[GGA-PBE] NiAuSn2 (space group P-3m1), (11-20) surface, 6.3 Å film: mean distance to the nearest neighbour = 2.606 Å, distance between the film's outermost nuclei = 4.137 Å, shortest distance between two atoms = 2.555 Å
[HSE06@PBE] Ge1 S2 Sn1 (space group P2_1/m, monoclinic), two-dimensional structure, thickness of 2 layers: ionization energy = 4.92 eV
[GGA-PBE] aktashite (Cu6Hg3As4S12), neutral antisite arsenic on the sulfur sublattice (site 4 of 4), 25-site supercell (remark: doubtful): net spin moment of the cell = 0.447 μB, largest spin moment on one atom = 0.062 μB
[WC] Mg1 N4 Si2 Zn1 (space group P2_1, monoclinic), nitrogen-site carbon (site 4 of 4), doped with 6.25% carbon: net spin moment of the cell = 1 μB, largest spin moment on one atom = 0.338 μB
[SevenNet-0 (machine-learned potential)] CdZn2S3 (space group I-4m2), Cl substituting for S (next to 2 Cd and 2 Zn), 1 in 15: substitution energy = -0.18 eV
[r²SCAN] Ir1 Si2 (space group Fm-3m, cubic): lattice constant a = 5.679 Å, density = 9.006 g/cm³, mean distance to the nearest neighbour = 2.459 Å, shortest distance between two atoms = 2.459 Å
[PET-OMAD-S (machine-learned potential)] Al1 As3 Ga3 Sb1 (space group P3m1, trigonal), (11-20) surface, 6.2 Å thin film: surface energy = 0.57 J/m²
[GGA-PBEsol] HfTa2Mo2WC6 (space group Pm): density = 12.70 g/cm³, mean distance to the nearest neighbour = 2.164 Å, lattice constant a = 5.409 Å, lattice constant b = 3.120 Å, lattice constant c = 7.655 Å, β of the conventional cell = 90.37 °